Simulation summary

Crystal  System  Method  Remark  Initial-state O 1s binding energy relative to the average for oxygen in the defect-free film [eV]  Initial-state O 1s core-level binding energy shift relative to the same atom in the defect-free structure [eV]
a-InGaZnO4 cooled at a rate of 3 × 10¹² K/s  O atom (bonded to 1 In and 2 Ga; to 2 In and 2 Ga without the defect; 3.23 Å from the defect) at an O vacancy holding two H (charge +2; as one H on metal and a hydroxyl; the missing O was bonded to 3 Ga; nearest metals Ga at 1.6 Å, Ga at 2.1 Å, Ga at 2.7 Å, Ga at 2.9 Å and In at 3.4 Å)  r²SCAN  not checked against measurements; a learned potential made the glass; includes a lasting rearrangement of the glass; without the cell's charged background, about 0.2 eV higher per unit of positive charge; with the core hole its sign may differ  0.63  -0.09